First-principles data

Calculations on AuNb2Ti [P4/mmm] with r2SCAN yield a hyperbolic bandwidth of 0.00 eV and a mean imaginary dielectric constant ε₂ due to interband transitions at wavelengths of 800 to 2500 nm of 55. Calculations on CrMgNa2H6 [P4/mmm] with r2SCAN yield a hyperbolic bandwidth of 1.44 eV and a mean imaginary dielectric constant ε₂ due to interband transitions at wavelengths of 800 to 2500 nm of 1.4.